{"formula": "Ti₃Pt₃Sn₂Si (titanium platinum tin silicide)", "sg": "P3m1, trigonal", "xc": "DFT (r2SCAN)", "calculated density [g cm⁻³]": 9.768, "mean nearest-neighbor separation [Å]": 2.577, "unit cell dimension a [Å]": 4.293, "c [Å]": 10.59, "Sn-site bond length averaged over the 4 nearest neighbours [Å]": 2.668}